Calculated properties

| formula | space group | method | remark | formation energy [eV/atom] |
|---|---|---|---|---|
| CoTeBr | P3m1 | r2SCAN+rVV10 | - | -0.4 |
| rhombohedral HgPtSr2 | R3m, rhombohedral | r²SCAN | - | -0.6 |
| orthorhombic V2NbP | Cmcm, orthorhombic | MS1 | doubtful: it includes the strain energy of another functional's geometry | -0.7 |
| LaTiO3 | P3m1 | PBEsol | - | -3.0 |
| trigonal Cu7Co2 | P-31m, trigonal | LDA | - | 0.1 |
| rhombohedral InAg2CuY4 | R-3m, rhombohedral | vdW-DF-C09 | doubtful: it includes the strain energy of another functional's geometry | -0.4 |
| orthorhombic RuTe5 | Cmmm, orthorhombic | vdW-DF3-opt2 | - | 0.1 |
| monoclinic Sn5Ga2Ti4Ge | Cm, monoclinic | vdW-DF-C09 | doubtful: it includes the strain energy of another functional's geometry | -0.3 |
| tetragonal Rh2YP2 | P4/nmm, tetragonal | HSE06 | doubtful: it includes the strain energy of another functional's geometry | -1.3 |
| hexagonal GaAu2Cd | P63/mmc, hexagonal | HSE06 | doubtful: it includes the strain energy of another functional's geometry | -0.2 |
| Mn3FePd4 | P4/mmm | HSE06 | not the ground state; doubtful: it includes the strain energy of another functional's geometry | -0.5 |
| trigonal TiHf3P4 | P-3m1, trigonal | PBEsol | - | -1.3 |